[r2SCAN on r2SCAN+rVV10 geometries] (OH + H)/Si(100)-(2×1) (one pair per dimer, all OH on one side of the row), surface Si atom (bonded to H and 2 Si, and to Br of the adsorbate; 1.6 Å below the adsorbate-free surface's top heavy atom) beside reacted Br2 (split into 2 × Br (on Si)), at a coverage of 0.85/nm² (remark: the surface is metastable, as it has a lower form; other products may be lower): Q_Bader of Si (ground state) = 1.11 e, Bader charge on Si in the core-hole state, including the charge of the hole = -0.01 e